Simulation summary

With DFT-r2SCAN, we obtain for P63mc 4H-SiC with 0.781% substitution of Si by As (3.8×10²⁰ cm⁻³) (periodic array of neutral dopants, site beside 4 C (quasi-cubic), at the undoped r2SCAN lattice, site symmetry 3m, no spin-orbit coupling) (remark: not checked against measurements; another form is close in energy, and other methods may prefer it) a doping-induced valence band edge shift (aligned at the host cores) of -0.013 eV, a spectral weight retained by the valence band edge of 100 %, an As character at the top of the valence band of 0.1 %, a doping-induced conduction band edge shift (aligned at the host cores) of -0.034 eV, a spectral weight P_Km(k) of the conduction band edge state of 94 % and a proportion of the CBM wavefunction residing on As of 1.9 %.
With HSE06 on r2SCAN geometries, we obtain for c-Ge (Fd-3m) containing 1.4×10²¹ N atoms per cm³ on lattice sites (3.12 at.%) (periodic array of neutral dopants, at the undoped r2SCAN lattice, no spin-orbit coupling, conduction band edge taken at L) (remark: not checked against measurements; its carriers are neither clearly free nor bound) a doping-induced valence band edge shift (aligned at the host cores) of -0.135 eV, a spectral weight retained by the valence band edge of 86 % and a N character at the top of the valence band of 3.1 %.
Calculations on germanium (space group Fd-3m) substitutionally doped with aluminum to 6.8×10²⁰ atoms/cm³ (1.56 atomic percent) (periodic array of neutral dopants, at the undoped r2SCAN lattice, no spin-orbit coupling, conduction band edge taken at L) with DFT-r2SCAN (remark: not checked against measurements) yield a doping-induced valence band edge shift (aligned at the host cores) of 0.070 eV, a spectral weight retained by the valence band edge of 98 %, an Al character at the top of the valence band of 1.2 %, a doping-induced conduction band edge shift (aligned at the host cores) of 0.062 eV, a spectral weight P_Km(k) of the conduction band edge state of 96 % and a proportion of the CBM wavefunction residing on Al of 0.5 %.
With DFT-r2SCAN, we obtain for Tl-doped InAs (F-43m, 5.6×10²⁰ cm⁻³, 3.12% of In sites substituted) (periodic array of neutral dopants, at the undoped r2SCAN+rVV10 lattice, no spin-orbit coupling) (remark: not checked against measurements) a doping-induced valence band edge shift (aligned at the host cores) of 0.014 eV, a spectral weight retained by the valence band edge of 100 %, a Tl character at the top of the valence band of 1.0 %, a doping-induced conduction band edge shift (aligned at the host cores) of -0.039 eV, a spectral weight P_Km(k) of the conduction band edge state of 99 % and a proportion of the CBM wavefunction residing on Tl of 2.4 %.
With LAK on r2SCAN geometries, we obtain for GaAs (F-43m) with C on 3.7% of the As sites (8.1×10²⁰ cm⁻³) (periodic array of neutral dopants, at the undoped r2SCAN lattice, no spin-orbit coupling) (remark: not checked against measurements) a doping-induced valence band edge shift (aligned at the host cores) of 0.039 eV, a spectral weight retained by the valence band edge of 98 %, a C character at the top of the valence band of 1.9 %, a doping-induced conduction band edge shift (aligned at the host cores) of -0.257 eV, a spectral weight P_Km(k) of the conduction band edge state of 69 % and a proportion of the CBM wavefunction residing on C of 6.5 %.
Calculations on hexagonal ZnO (P63mc) with Sc substituting for 2.78% of the Zn atoms (1.2×10²¹ cm⁻³) (periodic array of neutral dopants, at the undoped r2SCAN lattice, no spin-orbit coupling) with HSE06 on r2SCAN geometries (remark: not checked against measurements) yield a doping-induced valence band edge shift (aligned at the host cores) of -0.032 eV, a spectral weight retained by the valence band edge of 90 %, a Sc character at the top of the valence band of 0.1 %, a doping-induced conduction band edge shift (aligned at the host cores) of -0.104 eV, a spectral weight P_Km(k) of the conduction band edge state of 99 % and a proportion of the CBM wavefunction residing on Sc of 1.1 %.
Calculations on β-Ga2O3 (C2/m) with Hf on 2.5% of the Ga sites (9.5×10²⁰ cm⁻³) (periodic array of neutral dopants, site beside 6 O, at the undoped r2SCAN lattice, no spin-orbit coupling) with LAK on r2SCAN geometries (remark: not checked against measurements) yield a doping-induced valence band edge shift (aligned at the host cores) of -0.039 eV, a spectral weight retained by the valence band edge of 96 %, a Hf character at the top of the valence band of 0.0 %, a doping-induced conduction band edge shift (aligned at the host cores) of 0.032 eV, a spectral weight P_Km(k) of the conduction band edge state of 98 % and a proportion of the CBM wavefunction residing on Hf of 0.7 %.
With r2SCAN on r2SCAN+rVV10 geometries, we obtain for 2H-WS2 (P63/mmc) with Cl on 1.56% of the S sites (5.7×10²⁰ cm⁻³) (bulk layered crystal, periodic array of neutral dopants, at the undoped r2SCAN+rVV10 lattice, no spin-orbit coupling) (remark: not checked against measurements) a doping-induced valence band edge shift (aligned at the host cores) of -0.024 eV, a spectral weight retained by the valence band edge of 99 %, a Cl character at the top of the valence band of 0.2 %, a minority-spin VBM minus majority-spin VBM of 0.003 eV, a doping-induced conduction band edge shift (aligned at the host cores) of -0.081 eV and a spectral weight P_Km(k) of the conduction band edge state of 85 %.